Computed values

| crystal | system | method | remark | result |
|---|---|---|---|---|
| aqueous B(OH)2-NHSiH3 + HF2⁻ reaction (B–N cleavage, SiBN cluster model) | plus 3 explicit H2O, etchant conc. 1 M, proceeding associatively | B3LYP-D4/C-PCM | this method missed its lab check | G(top) − G(bottom) at 25 °C for the two points that set the ωB97M-V barrier 71.7 kJ/mol |
| gaseous SCl2⁻ | doublet, anion of: sulfur dichloride | ωB97X-D3(BJ) | - | harmonic vibrational frequency of mode 1 of 3 (ascending order) 112 cm-1; harmonic vibrational frequency of mode 2 of 3 (ascending order) 179 cm-1; harmonic vibrational frequency of mode 3 of 3 (ascending order) 303 cm-1 |